DFT results

HSE06 run on C5 Nb2 Si3 (space group P3m1, No. 156), V_C⁰ (site 1 of 5), supercell size: 40 atoms, reference: pure elements (remark: doubtful: it includes the strain energy of another functional's geometry) finished: formation enthalpy = 2.19 eV
HSE06 run on ordered Mg₀.₅Cd₀.₅Se₀.₅Te₀.₅(112̄0) (space group R3m, No. 160), 11.0 Å thick layer finished: CBM depth below vacuum = 3.48 eV
HSE06 run on Al2 C2 Ta3 Zr1(112̄0) (space group P3m1, No. 156), 6.2 Å thick layer finished: E_vac − E_F = 3.49 eV
PBEsol run on Al1 Mg1 N1 Y2 (space group P4/mmm, No. 123), Mg_Al⁰, supercell size: 40 atoms, reference: pure elements finished: formation enthalpy = 1.18 eV
r2SCAN run on Si3 Y1 (space group I4/mmm, No. 139), Ni_Si (site 2 of 2), 1 out of 24 finished: cell parameter a = 7.198 Å, unit-cell edge length c = 10.79 Å, average distance from the dopant site to its 5 nearest neighbors = 2.401 Å, lattice volume change on a per-atom basis = -1.002 %
MS2 run on B8 La1 (space group P6/mmm, No. 191) finished: density of states N(E) averaged over approximately E_F ± 0.4 eV = 0.410 states/eV per atom
MACE-MPA-0 (machine-learned potential) run on Pb6 S5 Te1(100) (space group C2/m, No. 12), 10.4 Å thick layer finished: surface energy γ = 0.24 J m-2
LDA run on B1 Cs1 H4(001) (space group F4̄3m, No. 216), 14.4 Å thick layer finished: surface energy γ = 0.15 J m-2
MACE-MPA-0 (machine-learned potential) run on ordered In₀.₆Ga₀.₄P₀.₄As₀.₆ (space group Cm, No. 8) finished: formation energy per atom = -0.28 eV per atom
HSE06 run on Ni1 Pt2 Ta1(100) (space group Pmmn, No. 59), 11.0 Å thick layer finished: computed band-gap energy = 0.00 eV
r2SCAN run on CoC₄N₂H₄Cl₂ (space group Cmmm, No. 65), 2D slab, layer count 2 finished: CBM depth below vacuum = 4.39 eV
TM run on Br6 Ge1 Sc1 Tl1(112̄0) (space group P312, No. 149), 14.0 Å thick layer finished: CBM depth below vacuum = 3.60 eV
r2SCAN run on FeNi6 (space group Immm) finished: magnetic moment per atom = 1.01 μB per atom
TM run on ordered SrS₀.₈Se₀.₂(100) (space group C2/m, No. 12), 6.1 Å thick layer finished: ionization potential (IP) = 3.52 eV
HSE12 run on C4 N1 Ti5 (space group R3̄m, No. 166) finished: density of states N(E) averaged over approximately E_F ± 0.4 eV = 0.138 states/eV per atom
PBEsol run on Mg4IrPtAl2 (space group P-6m2), (11-20) surface, 10.8 Å film finished: E_vac − E_F = 4.20 eV
r2SCAN+rVV10 run on ordered LaTe₀.₇₅S₀.₂₅ (space group R3̄m, No. 166), V_Te⁰ (site 2 of 2), 32-atom host supercell finished: density of states N(E) averaged over approximately E_F ± 0.4 eV = 0.619 states/eV per atom
PBEsol run on Mg5Bi, (10-10) film, about 8 Å thick ({11-20} on the underlying hexagonal axes), with Cd for the outermost Mg finished: computed band-gap energy = 0.00 eV
HSE06 run on Al3 Cu1 (space group P3̄m1, No. 164), Si_Al (site 3 of 7), 2.08% Si-doped (remark: doubtful: differences from other cells or methods may come from unequal k-meshes, smearings or other settings) finished: density of states N(E) averaged over approximately E_F ± 0.4 eV = 0.302 states/eV per atom
HSE06 run on stannite Cu₂CdGeTe₄, Sb_Cu, 1 out of 8 finished: computed electronic gap between occupied and empty levels = 0.000 eV
PBEsol run on Al5 Ca4 Ni1 O13 (space group P1, No. 1), dopants far apart (remark: doubtful: the cell, or its vacuum, may be too small for this result) finished: pair association energy (negative favors association) = -0.009 eV
rev-vdW-DF2 run on Ti2NbIn (space group P4/mmm) finished: density of states N(E) averaged over approximately E_F ± 0.4 eV = 1.085 states/eV per atom
r2SCAN run on Nb2 O8 Ti1 W1(010) (space group Cmmm, No. 65), 6.9 Å thick layer finished: E_vac − E_F = 4.08 eV
r2SCAN+rVV10 run on Ni2 Sb1 Sn1 (space group P6̄m2, No. 187) finished: density of states N(E) averaged over approximately E_F ± 0.2 eV = 0.470 states/eV per atom, mean Fermi speed = 6.860 10⁵ m/s